Calculated properties

Tl₂Ba₂Pb₃F₁₂ (space group C2/m, #12) (temperature: 1600) was studied in PET-MAD, by classical dynamics at 300 K, where its α_L(300 K) from MD with a universal MLIP equals 29.9 ppm/°C.